Simulation summary

r2SCAN-D4/SMD//B3LYP-D4 predicts that the aqueous cleavage of the Si-O bond of SiH(SiH3)2-OH (a cluster model of silicon) by OH⁻ (3 further explicit waters, etchant at 1 mol/L, associative path) (remark: this method missed its lab check) has a Gibbs energy of the reactant complex relative to the separated reactants (25 °C) of -18.6 kJ/mol, a Gibbs energy of the first transition state relative to the separated reactants (Si-O forms, 25 °C) of 31.9 kJ/mol, a Gibbs energy of the intermediate relative to the separated reactants (adduct, 25 °C) of 17.1 kJ/mol, a Gibbs energy of the second transition state relative to the separated reactants (Si-O breaks and H transfer, 25 °C) of 34.4 kJ/mol and a Gibbs energy of the product complex relative to the separated reactants (25 °C) of -19.3 kJ/mol.
r2SCAN-D4/SMD//B3LYP-D4 gives water attack on cluster-modeled TiO₂ (Ti(OH)₃-OTi(OH)₃) with Ti-O bond rupture in aqueous solution (model with 3 extra explicit waters, bond hydrolysis in pure water) (remark: this method missed its lab check; includes the metal's uptake of water; the metal may hold too few waters; forms with a further bridge, which can be much lower, were left out) a Gibbs energy of the reactant complex relative to the separated reactants (25 °C) of -9.6 kJ/mol and a Gibbs energy of the transition state relative to the separated reactants (Ti-O breaks, 25 °C) of 34.8 kJ/mol.
ωB97M-V/SMD//B3LYP-D4 gives the Si–N bond-breaking reaction of Si(NH₂)(OH)₂-N(SiH₃)₂ (a cluster representing silicon nitride) with F⁻ and NH₄⁺ in water (extra explicit H2O: 3, etchant: 1 mol/L, preassociated, mechanism: associative) (remark: this method missed its lab check) a Gibbs energy of the reactant complex relative to the separated reactants (25 °C) of 23.7 kJ/mol, a Gibbs energy of the first transition state relative to the separated reactants (Si-F forms and H transfer, 25 °C) of 48.9 kJ/mol, a Gibbs energy of the first intermediate relative to the separated reactants (adduct, 25 °C) of -0.8 kJ/mol, a Gibbs energy of the second transition state relative to the separated reactants (Si-O forms and H transfer, 25 °C) of 38.5 kJ/mol, a Gibbs energy of the second intermediate relative to the separated reactants (adduct, 25 °C) of 13.5 kJ/mol and a Gibbs energy of the third transition state relative to the separated reactants (H transfer, 25 °C) of 33.4 kJ/mol.
PBE0-D3(BJ)/SMD//B3LYP-D4 predicts that the oxidative attack of H₂O₂ together with HCl on the Si–Si bond of the silicon model cluster SiHF₂-SiH₃ in water (multi-step oxidation pathway, 3 extra explicit waters, 1 mol L⁻¹ pre-associated etchant) (remark: this method missed its lab check) has a Gibbs energy of the reactant complex relative to the separated reactants (25 °C) of 22.2 kJ/mol, a Gibbs energy of the intermediate relative to the separated reactants (adduct, 25 °C) of 45.0 kJ/mol, a Gibbs energy of the second transition state relative to the separated reactants (2 Si-O bonds form, Si-Si breaks, O-O breaks and H transfer, 25 °C) of 67.9 kJ/mol and a Gibbs energy of the product complex relative to the separated reactants (25 °C) of -512.8 kJ/mol.
ωB97M-V/SMD//B3LYP-D4 predicts that the aqueous cleavage of the Si-O bond of Si(OH)3-OPO(OH)2 (a cluster model of phosphosilicate glass) by two HF (3 further explicit waters, etchant at 1 mol/L, its parts already together, associative path) (remark: this method missed its lab check) has a Gibbs energy of the reactant complex relative to the separated reactants (25 °C) of -2.2 kJ/mol, a Gibbs energy of the first transition state relative to the separated reactants (Si-F forms and H transfer, 25 °C) of 26.5 kJ/mol, a Gibbs energy of the intermediate relative to the separated reactants (adduct, 25 °C) of -14.9 kJ/mol, a Gibbs energy of the second transition state relative to the separated reactants (Si-O breaks, 25 °C) of 5.1 kJ/mol and a Gibbs energy of the product complex relative to the separated reactants (25 °C) of -29.0 kJ/mol.
PBE0-D3(BJ)/SMD//B3LYP-D4 predicts that the aqueous cleavage of the Si-N bond of Si(OH)3-N(CH3)SiH3 (a cluster model of SiCN) by H3PO4 (3 further explicit waters, etchant at 1 mol/L, associative path) (remark: this method missed its lab check) has a Gibbs energy of the reactant complex relative to the separated reactants (25 °C) of 3.2 kJ/mol, a Gibbs energy of the first transition state relative to the separated reactants (Si-O forms, 25 °C) of 31.3 kJ/mol, a Gibbs energy of the intermediate relative to the separated reactants (adduct, 25 °C) of 0.0 kJ/mol and a Gibbs energy of the product complex relative to the separated reactants (25 °C) of -60.5 kJ/mol.
ωB97M-V/C-PCM//B3LYP-D4 predicts that the aqueous oxidation of the Si-Si bond of SiH(OH)-SiH2 in the ring SiH(OH)(SiH2)3 (a cluster model of amorphous silicon) by H2O2 (stepwise oxidation mechanism, 3 additional explicit waters, etchant concentration 1 mol/L) (remark: this method missed its lab check) has a Gibbs energy of the reactant complex relative to the separated reactants (25 °C) of 25.7 kJ/mol, a Gibbs energy of the intermediate relative to the separated reactants (adduct, 25 °C) of 68.2 kJ/mol, a Gibbs energy of the second transition state relative to the separated reactants (Si-O forms, Si-Si breaks, O-O breaks and 4 H transfers, 25 °C) of 85.9 kJ/mol and a Gibbs energy of the product complex relative to the separated reactants (25 °C) of -541.6 kJ/mol.
r2SCAN-D4/SMD//B3LYP-D4 predicts that Ge–O bond cleavage in Ge(OH)₃-OGe(OH)₃ (a cluster model of GeO₂) by OH⁻ in aqueous solution (extra explicit waters: 2, etchant: 1 M, mechanism: associative) (remark: this method missed its lab check) has a Gibbs energy of the reactant complex relative to the separated reactants (25 °C) of -45.4 kJ/mol, a Gibbs energy of the first transition state relative to the separated reactants (Ge-O forms and H transfer, 25 °C) of -31.8 kJ/mol, a Gibbs energy of the intermediate relative to the separated reactants (adduct, 25 °C) of -49.1 kJ/mol, a Gibbs energy of the second transition state relative to the separated reactants (Ge-O breaks, 25 °C) of -18.4 kJ/mol and a Gibbs energy of the product complex relative to the separated reactants (25 °C) of -39.2 kJ/mol.
ωB97M-V/C-PCM//B3LYP-D4 gives aqueous Ge-Si scission with the HF/H₃O⁺ pair as the etchant (GeH(OH)₂-SiH₃ cluster for SiGe) (extra explicit H2O: 3, etchant: 1 mol/L, preassociated, mechanism: associative) (remark: this method missed its lab check) a Gibbs energy of the reactant complex relative to the separated reactants (25 °C) of 7.1 kJ/mol, a Gibbs energy of the first transition state relative to the separated reactants (Ge-F forms and 2 H transfers, 25 °C) of 25.7 kJ/mol, a Gibbs energy of the intermediate relative to the separated reactants (adduct, 25 °C) of -8.6 kJ/mol, a Gibbs energy of the second transition state relative to the separated reactants (Ge-Si breaks and 4 H transfers, 25 °C) of 188.1 kJ/mol and a Gibbs energy of the product complex relative to the separated reactants (25 °C) of -12.6 kJ/mol.
r2SCAN-D4/SMD//B3LYP-D4 gives the aqueous cleavage of the Si-B bond of SiF3-BH3⁻ (a cluster model of boron-doped silicon) by HF2⁻ (3 further explicit waters, etchant at 1 mol/L, associative path) (remark: this method missed its lab check; continuum solvation is poor at so high a charge) a Gibbs energy of the reactant complex relative to the separated reactants (25 °C) of 33.0 kJ/mol, a Gibbs energy of the first transition state relative to the separated reactants (Si-F forms and H transfer, 25 °C) of 66.6 kJ/mol, a Gibbs energy of the first intermediate relative to the separated reactants (adduct, 25 °C) of 60.3 kJ/mol, a Gibbs energy of the second transition state relative to the separated reactants (H transfer, 25 °C) of 88.3 kJ/mol, a Gibbs energy of the second intermediate relative to the separated reactants (adduct, 25 °C) of 2.2 kJ/mol and a Gibbs energy of the third transition state relative to the separated reactants (Si-B breaks, 25 °C) of 32.0 kJ/mol.
r2SCAN-D4/SMD//B3LYP-D4 predicts that the aqueous oxidation of the Ge-H bond of GeH3-H by H2O2 with HF (3 further explicit waters, etchant at 1 mol/L, its parts already together, one-step oxidation) (remark: this method missed its lab check) has a Gibbs energy of the reactant complex relative to the separated reactants (25 °C) of 24.7 kJ/mol, a Gibbs energy of the transition state relative to the separated reactants (Ge-O forms, H-O forms, Ge-H breaks and O-O breaks, 25 °C) of 85.7 kJ/mol and a Gibbs energy of the product complex relative to the separated reactants (25 °C) of -346.2 kJ/mol.
ωB97M-V/C-PCM//B3LYP-D4 predicts that the aqueous cleavage of the Ge-Ge bond of GeH3-GeH3 (a cluster model of germanium) by water (helped by H3PO4) (3 additional explicit water molecules, 1 M etchant, direct pathway without adduct formation) (remark: this method missed its lab check) has a Gibbs energy of the reactant complex relative to the separated reactants (25 °C) of 34.4 kJ/mol, a Gibbs energy of the first transition state relative to the separated reactants (Ge-O forms, Ge-Ge breaks and H transfer, 25 °C) of 187.8 kJ/mol, a Gibbs energy of the intermediate relative to the separated reactants (with the bond broken and a new group on the center, 25 °C) of 188.4 kJ/mol, a Gibbs energy of the second transition state relative to the separated reactants (2 H transfers, 25 °C) of 195.9 kJ/mol and a Gibbs energy of the product complex relative to the separated reactants (25 °C) of 44.7 kJ/mol.